First-principles data

DFT-PBEsol predicts that Na2CaSnBr6 (R3) has an elastic constant C13 of 17.99 GPa, an elastic constant C33 of 29.07 GPa, an elastic constant C44 of 9.85 GPa, a Poisson's ratio (Hill average) of 0.348, a longitudinal speed of sound in a polycrystal of 2.945 km/s and a transverse speed of sound in a polycrystal of 1.420 km/s.

DFT-PBEsol gives Hf2CrMn3 (R-3m) an elastic constant C13 of 158.0 GPa, an elastic constant C33 of 319.4 GPa, an elastic constant C44 of 61.46 GPa, a largest spin moment on one atom of 0.874 μB, a Poisson's ratio (Hill average) of 0.348 and a longitudinal speed of sound in a polycrystal of 5.010 km/s.

DFT-PBEsol gives BeSrPH (P3m1) an elastic constant C13 of 32.41 GPa, an elastic constant C33 of 105.4 GPa, an elastic constant C44 of 61.54 GPa, a Poisson's ratio (Hill average) of 0.177, a longitudinal speed of sound in a polycrystal of 6.342 km/s and a transverse speed of sound in a polycrystal of 3.973 km/s.

DFT-PBEsol gives Ru3Zn (P-6m2) an elastic constant C13 of 138.4 GPa, an elastic constant C33 of 471.1 GPa, an elastic constant C44 of 109.8 GPa, a Poisson's ratio (Hill average) of 0.265, a longitudinal speed of sound in a polycrystal of 6.333 km/s and a transverse speed of sound in a polycrystal of 3.582 km/s.

DFT-PBEsol gives ScPt2Zn (I4/mmm) an elastic constant C13 of 146.6 GPa, an elastic constant C33 of 250.5 GPa, an elastic constant C44 of 87.85 GPa, a Poisson's ratio (Hill average) of 0.325, a longitudinal speed of sound in a polycrystal of 4.487 km/s and a transverse speed of sound in a polycrystal of 2.283 km/s.

rVV10 gives Ba4Cl3FAt4 (I-42m) an elastic constant C13 of 23.68 GPa, an elastic constant C33 of 41.93 GPa, an elastic constant C44 of 12.54 GPa and a Poisson's ratio (Hill average) of 0.326.

DFT-PBEsol gives NaLi2LaP2 (P-3m1) an elastic constant C13 of 26.11 GPa, an elastic constant C33 of 83.21 GPa, an elastic constant C44 of 49.06 GPa, a Poisson's ratio (Hill average) of 0.173, a longitudinal speed of sound in a polycrystal of 5.657 km/s and a transverse speed of sound in a polycrystal of 3.558 km/s.

DFT-PBEsol predicts that NbRuNiAl (I-4m2) has an elastic constant C13 of 198.4 GPa, an elastic constant C33 of 274.2 GPa, an elastic constant C44 of 92.91 GPa, a Poisson's ratio (Hill average) of 0.361, a longitudinal speed of sound in a polycrystal of 6.031 km/s and a transverse speed of sound in a polycrystal of 2.812 km/s.